First-principles data

Compound, Symmetry, Case, Functional, Remark, Result
MnBi2S4, I41/amd, -, DFT (PBEsol), -, largest spin moment on one atom 3.958 μB
La4 Se5 Y1, No. 139, "chlorine-on-selenium substitution (next to 6 La), site fraction 1/25", MACE-MPA-0 (machine-learned potential), -, substitution energy 0.69 eV
Zn2MnPN4, Fmm2, "Ge substituting for P, 1 in 4", HSE06 hybrid DFT, doubtful, theoretical widest gap near the Fermi level 1.088 eV; net spin moment of the cell 0.000 μB; largest spin moment on one atom 3.828 μB
(110) L21 ScPd2Al surface, -, 6.7-Å-thick slab, mBEEF, -, density of states within about 0.2 eV of the Fermi level 0.652 states/eV per atom